formula, system, method, log10 of the forward rate constant in s⁻¹ (200 °C), log10 of the forward rate constant in s⁻¹ (300 °C), log10 of the forward rate constant in s⁻¹ (400 °C), "log10 of the backward rate constant in s⁻¹ (300 °C, per site at unit coverages)"
CH2C(CH2)CH2O* decomposition to tmm* and O* over Ru(10-15), tmm: trimethylenemethane, harmonic transition-state theory on RPBE//rev-vdW-DF2, 3.7, 5.4, 6.5, -4.7
the reaction CH3N(CH2)CH2* → CH3N(CH)CH2* + H* on Mo(110), -, harmonic transition-state theory on RPBE//rev-vdW-DF2, 7.5, 8.5, 9.2, 4.4